DFT results

When Sc3Ga4Ge2 in #189 is calculated with r²SCAN, the optical reflectivity R at 450 nm is 53 %, the optical reflectivity R at 550 nm is 58 %, the optical reflectivity R at 633 nm is 58 % and the optical reflectivity R at 650 nm is 59 %.
When Y6Ru5Cu in #71 is calculated with r²SCAN, the shortest Y–Ru bond length is 2.91 Å and the shortest Y–Cu bond length is 2.97 Å.